Simulation summary

bare Cu(111) versus α-cristobalite SiO2(101) with 4.9 NH2 per nm², initial uptake of (cyclopentadienyl)tris(dimethylamido)hafnium with no inhibitor, precursor partial pressure 10 Pa | transition-state theory on r2SCAN+rVV10 (no better than guessing on published processes) (remark: this method missed its lab check on sticking probabilities; first steps on ideal surfaces, not a film's selectivity; the slab has a lower form; this approach missed its lab check on selectivity; uptake on Cu(111) may be too high) | log10 of the uptake rate on Cu(111) over that on aminated cristobalite (150 °C) 3.9 | log10 of the uptake rate on Cu(111) over that on aminated cristobalite (250 °C) 4.5 | log10 of the uptake rate on Cu(111) over that on aminated cristobalite (350 °C) 4.4